Computed values

| Crystal | Symmetry | Method | Formation enthalpy [eV/atom] |
|---|---|---|---|
| MgGaSe2Br | P3m1 | r2SCAN+rVV10 | -1.16 |
| Li₅NdCu₂ | Cmmm | r²SCAN | -0.04 |